Calculated properties

Task: estimate the PET-OMat-S (machine-learned potential) result for RuCoIr2Si8 (No. 10) (remark: without LO-TO splitting).
Answer: highest Γ-point phonon frequency 368 cm⁻¹

Task: estimate the GGA-PBE result for BaTiTe3 (No. 6).
Answer: volumetric mass density 5.658 g/cm³, ⟨dNN⟩ 2.855 Å, length of lattice vector a 5.552 Å, lattice parameter b 5.387 Å, c 5.575 Å and lattice parameter β (conventional cell) 91.09 degrees